Calculations on ZrCaGeO5 (C2/c) (ε_biax = -0.8% in the (001) plane) with r²SCAN yield an energy difference ΔE with respect to the unstrained lattice of 1.149 meV/atom and a ⟨σ∥⟩ (tension positive) of -1.736 GPa.
With optB88-vdW, we obtain for PbSe2 (lead selenide) (I4/mcm) (uniaxially strained by -0.75% along [100]) an average volume per atom of 29 A^3/atom.
Calculations on SnHfSiGeO7 (P1) with optPBE-vdW (remark: doubtful) yield a directionally averaged hole effective mass (harmonic mean) of 1.959 m_e.
Calculations on LiAgAl2Te4 (I-4) with HSEsol (remark: without LO-TO splitting) yield a highest optical phonon frequency at Γ of 338 cm^-1.